## Cs2ZnGeCl6 (space group Fm-3m)
r²SCAN + SOC results
valence-band spin splitting: 0.00 meV
valence-band spin-splitting coefficient α: 0.00 eV Å
energy separation of the spin-split conduction bands: 0.00 meV
coefficient α of the linear-in-k spin splitting in the conduction band: 0.00 eV Å

## K2Ta3Cl9 (space group C2/m, #12)
r²SCAN + SOC results
valence-band spin splitting: 0.00 meV
valence-band spin-splitting coefficient α: 0.00 eV Å
energy separation of the spin-split conduction bands: 0.00 meV
coefficient α of the linear-in-k spin splitting in the conduction band: 0.00 eV Å

## yttrium oxide (space group R-3c, #167)
r²SCAN + SOC results
valence-band spin splitting: 0.00 meV
valence-band spin-splitting coefficient α: 0.00 eV Å
energy separation of the spin-split conduction bands: 0.00 meV
coefficient α of the linear-in-k spin splitting in the conduction band: 0.00 eV Å

## GaHfSbO6 (space group P42nm)
r²SCAN + SOC results
valence-band spin splitting: 0.00 meV
energy separation of the spin-split conduction bands: 0.00 meV

## pyrochlore Y2Pt2O7
r²SCAN + SOC results
valence-band spin splitting: 0.00 meV
valence-band spin-splitting coefficient α: 0.00 eV Å
energy separation of the spin-split conduction bands: 0.00 meV
coefficient α of the linear-in-k spin splitting in the conduction band: 0.00 eV Å

## Ag3(AsF6)Br2 (space group C2/m, #12)
r²SCAN + SOC results
valence-band spin splitting: 0.00 meV
valence-band spin-splitting coefficient α: 0.00 eV Å
energy separation of the spin-split conduction bands: 0.00 meV
coefficient α of the linear-in-k spin splitting in the conduction band: 0.00 eV Å

## ZrGeSe3S (space group Cmc21)
r²SCAN + SOC results
valence-band spin splitting: 9 meV
valence-band spin-splitting coefficient α: 0.18 eV Å
energy separation of the spin-split conduction bands: 0.00 meV

## La3ScO6 (space group Cmc21, #36)
r²SCAN + SOC results
valence-band spin splitting: 6 meV
energy separation of the spin-split conduction bands: 0.00 meV

## KBiZn2Cl8 (space group R-3)
r²SCAN + SOC results
valence-band spin splitting: 0.00 meV
valence-band spin-splitting coefficient α: 0.00 eV Å
energy separation of the spin-split conduction bands: 0.00 meV
coefficient α of the linear-in-k spin splitting in the conduction band: 0.00 eV Å

## KTl2InBr4 (space group P2/m, #10)
r²SCAN + SOC results
valence-band spin splitting: 0.00 meV
valence-band spin-splitting coefficient α: 0.00 eV Å
energy separation of the spin-split conduction bands: 0.00 meV
coefficient α of the linear-in-k spin splitting in the conduction band: 0.00 eV Å

## potassium tetrabromozincate (space group P21/m, #11)
r²SCAN + SOC results
valence-band spin splitting: 0.00 meV
valence-band spin-splitting coefficient α: 0.00 eV Å
energy separation of the spin-split conduction bands: 0.00 meV
coefficient α of the linear-in-k spin splitting in the conduction band: 0.00 eV Å

## TlSrInF6 (space group Imma, #74)
r²SCAN + SOC results
valence-band spin splitting: 0.00 meV
valence-band spin-splitting coefficient α: 0.00 eV Å
energy separation of the spin-split conduction bands: 0.00 meV
coefficient α of the linear-in-k spin splitting in the conduction band: 0.00 eV Å

## KGaSi (space group P-6m2, #187)
r²SCAN + SOC results
valence-band spin splitting: 0.00 meV
energy separation of the spin-split conduction bands: 10 meV

## Yb(H2SO4)2(HSO4)2 (space group P-1, #2)
r²SCAN + SOC results
valence-band spin splitting: 0.00 meV
valence-band spin-splitting coefficient α: 0.00 eV Å
energy separation of the spin-split conduction bands: 0.00 meV
coefficient α of the linear-in-k spin splitting in the conduction band: 0.00 eV Å

## MgBr6 (space group P-1, #2)
r²SCAN + SOC results
valence-band spin splitting: 0.00 meV
valence-band spin-splitting coefficient α: 0.00 eV Å
energy separation of the spin-split conduction bands: 0.00 meV
coefficient α of the linear-in-k spin splitting in the conduction band: 0.00 eV Å

## C16H24CdN8O8 (space group P-1, #2)
r²SCAN + SOC results
valence-band spin splitting: 0.00 meV
valence-band spin-splitting coefficient α: 0.00 eV Å
energy separation of the spin-split conduction bands: 0.00 meV
coefficient α of the linear-in-k spin splitting in the conduction band: 0.00 eV Å

## C8H16CdCl4N6 (space group P-1, #2)
r²SCAN + SOC results
valence-band spin splitting: 0.00 meV
valence-band spin-splitting coefficient α: 0.00 eV Å
energy separation of the spin-split conduction bands: 0.00 meV
coefficient α of the linear-in-k spin splitting in the conduction band: 0.00 eV Å

## YScTeO6 (space group P-31c, #163)
r²SCAN + SOC results
valence-band spin splitting: 0.00 meV
valence-band spin-splitting coefficient α: 0.00 eV Å
energy separation of the spin-split conduction bands: 0.00 meV
coefficient α of the linear-in-k spin splitting in the conduction band: 0.00 eV Å

## alpha-TeO2 (space group P41212)
r²SCAN + SOC results
valence-band spin splitting: 1 meV
energy separation of the spin-split conduction bands: 53 meV

## Cs2Li2CdCl6 (space group C2/m, #12)
r²SCAN + SOC results
valence-band spin splitting: 0.00 meV
valence-band spin-splitting coefficient α: 0.00 eV Å
energy separation of the spin-split conduction bands: 0.00 meV
coefficient α of the linear-in-k spin splitting in the conduction band: 0.00 eV Å

## BaLaGaS4 (space group P21/m, #11)
r²SCAN + SOC results
valence-band spin splitting: 0.00 meV
valence-band spin-splitting coefficient α: 0.00 eV Å
energy separation of the spin-split conduction bands: 0.00 meV
coefficient α of the linear-in-k spin splitting in the conduction band: 0.00 eV Å

## barium dititanate (space group C2/m, #12)
r²SCAN + SOC results
valence-band spin splitting: 0.00 meV
valence-band spin-splitting coefficient α: 0.00 eV Å
energy separation of the spin-split conduction bands: 0.00 meV
coefficient α of the linear-in-k spin splitting in the conduction band: 0.00 eV Å

## K2ThCl8 (space group C2/m, #12)
r²SCAN + SOC results
valence-band spin splitting: 0.00 meV
valence-band spin-splitting coefficient α: 0.00 eV Å
energy separation of the spin-split conduction bands: 0.00 meV
coefficient α of the linear-in-k spin splitting in the conduction band: 0.00 eV Å

## potassium hydrogen disulfate (space group P21/c, #14)
r²SCAN + SOC results
valence-band spin splitting: 0.00 meV
valence-band spin-splitting coefficient α: 0.00 eV Å
energy separation of the spin-split conduction bands: 0.00 meV
coefficient α of the linear-in-k spin splitting in the conduction band: 0.00 eV Å

## Li8P2S (space group Immm, #71)
r²SCAN + SOC results
valence-band spin splitting: 0.00 meV
valence-band spin-splitting coefficient α: 0.00 eV Å
energy separation of the spin-split conduction bands: 0.00 meV
coefficient α of the linear-in-k spin splitting in the conduction band: 0.00 eV Å

## GeAsP (space group P1, #1)
r²SCAN + SOC results
valence-band spin splitting: 19 meV
valence-band spin-splitting coefficient α: 0.18 eV Å
energy separation of the spin-split conduction bands: 28 meV

## molybdenyl nitrate (space group P21/c, #14)
r²SCAN + SOC results
valence-band spin splitting: 0.00 meV
valence-band spin-splitting coefficient α: 0.00 eV Å
energy separation of the spin-split conduction bands: 0.00 meV
coefficient α of the linear-in-k spin splitting in the conduction band: 0.00 eV Å

## Na4Sr2GeP4 (space group Cc, #9)
r²SCAN + SOC results
valence-band spin splitting: 0.00 meV
valence-band spin-splitting coefficient α: 0.07 eV Å
energy separation of the spin-split conduction bands: 0.00 meV

## TlCaP3O9 (space group P-6c2)
r²SCAN + SOC results
valence-band spin splitting: 9 meV
energy separation of the spin-split conduction bands: 0.00 meV

## indium monoselenide (space group C2/m, #12)
r²SCAN + SOC results
valence-band spin splitting: 0.00 meV
valence-band spin-splitting coefficient α: 0.00 eV Å
energy separation of the spin-split conduction bands: 0.00 meV
coefficient α of the linear-in-k spin splitting in the conduction band: 0.00 eV Å

## K3BP2 (space group C2/c, #15)
r²SCAN + SOC results
valence-band spin splitting: 0.00 meV
valence-band spin-splitting coefficient α: 0.00 eV Å
energy separation of the spin-split conduction bands: 0.00 meV
coefficient α of the linear-in-k spin splitting in the conduction band: 0.00 eV Å

## Cu8GeS6 (space group Pmn21)
r²SCAN + SOC results
valence-band spin splitting: 7 meV
valence-band spin-splitting coefficient α: 0.19 eV Å
energy separation of the spin-split conduction bands: 0.00 meV